tetragonal HfIrPd2 (P4/mmm) | r²SCAN | atomic volume 15.6 Å³ per atom
YBr2F (P63/mmc) | r²SCAN+rVV10 | net magnetic moment μ 0.00 μ_B/atom
La3YSb2 (P-4m2) | r²SCAN+rVV10 | calculated density 6.44 g/cm^3 | energy relative to competing phases 51 meV per atom | cohesive energy per atom 4.79 eV atom⁻¹ | DOS(E_F) 0.83 per eV per atom
20 nm-grained copper with Σ5(310) coincidence site lattice boundaries and an addition of 0.35% zirconium | PBE activation and segregation energies in a Korhonen-type stress, solute and void model | log10 lifetime (h) 2.96